First-principles data

- tetragonal SrAl₂Te₄ in I422: hybrid DFT (HSE06) computed smallest direct gap 2.34 eV, computed fundamental gap including spin–orbit effects 1.99 eV
- orthorhombic Zr₃MoN₆ in Cmc2₁: hybrid DFT (HSE06) computed VBM–CBM gap 2.46 eV